The (Cl_C + B_Si) complex in 4H-SiC (4H polytype, charge +1, spin 1/2, on the hexagonal site of C and the quasi-cubic site of Si, about C1 symmetry, nucleus: C with 4 Si at 1.83 to 1.91 Å, 1.83 Å from the atom with the most spin) was studied in r2SCAN on HSE06 geometries (remark: in a test radical the isotropic part was over 25% off the all-electron value), where its isotropic ¹³C hyperfine coupling a equals 32.9 MHz and its axial ¹³C hyperfine coupling b (A∥ = a + 2b) equals 1.61 MHz.